Simulation summary

compound; symmetry; case; method; acceptor transition level of the defect above the valence band maximum (HSE06) [eV]; distance of the deepest anion-vacancy transition level from the closest band edge in HSE06 [eV]
2H-MoTe2; P63/mmc; Te vacancy; the study of a defect in HSE06 (with r²SCAN+rVV10's lattice and size correction); 0.63; 0.57